DFT results

Formula  Symmetry  Method  Result
Au2Sn3  P63/mmc  DFT (r2SCAN)  Fermi-level DOS including spin-orbit effects 0.41 per eV per atom
In3Sn2  Immm  DFT (r2SCAN)  Fermi-level DOS including spin-orbit effects 0.47 per eV per atom
V6IrPt  Pm-3  DFT (r2SCAN)  Fermi-level DOS including spin-orbit effects 0.95 per eV per atom; spin-orbit-corrected cohesive energy E_coh 5.45 eV atom⁻¹
In2USe3  C2/m  r2SCAN+rVV10  Fermi-level DOS including spin-orbit effects 0.19 per eV per atom